Calculated properties

AlB₂W₂ (No. 119) was studied in DFT-r2SCAN, where its compression modulus equals 280 GPa.

HfN₁₂W₇ (No. 162) was studied in DFT-r2SCAN, where its compression modulus equals 264 GPa.